{"compound": "hexagonal Cu₃GaMg₂", "space_group": "P6₃/mmc", "system": "point defect Sn_Ga, doped with 16.7% tin", "method": "DFT-PBEsol", "density of states within about 0.4 eV of the Fermi level [states/eV per atom]": 0.261}
{"compound": "monoclinic LuO₄Ta", "space_group": "P2/c", "system": "point defect Rh_Lu, 1 of 4 replaced", "method": "rev-vdW-DF2", "remark": "doubtful: it includes the strain energy of another functional's geometry", "substitution energy [eV]": 8.51}
{"compound": "orthorhombic MgS₂SeZn₂", "space_group": "Imm2", "method": "DFT-r2SCAN", "lattice constant a [Å]": 3.924, "lattice constant b [Å]": 3.943, "lattice constant c [Å]": 16.78}
{"compound": "monoclinic BiO₂", "space_group": "C2/c", "method": "SevenNet-0 (machine-learned potential)", "energy of formation [eV per atom]": -1.04}
{"compound": "MgYPdAu", "space_group": "F-43m", "system": "(110) surface, 9.6 Å film", "method": "rMS-RPBEl", "work function [eV]": 3.15}
{"compound": "GeSe2", "space_group": "C2/m", "system": "I substituting for Se, 1 in 24", "method": "r²SCAN+D3(BJ)", "remark": "doubtful: the moment doesn't fit the electron count, so bands are partly filled on this k-mesh", "net spin moment of the cell [μB]": 0.750, "largest spin moment on one atom [μB]": 0.086}
{"compound": "La3Pt4Ge2", "space_group": "C2/m", "system": "neutral La vacancy (site 2 of 2), 27-atom cell", "method": "DFT-HSE06", "density of states within about 0.4 eV of the Fermi level [states/eV per atom]": 0.529}
{"compound": "orthorhombic BaO₃Ti", "system": "point defect Ce_Ba, 1 of 6 replaced", "method": "DFT-r2SCAN", "substitution energy [eV]": -0.73}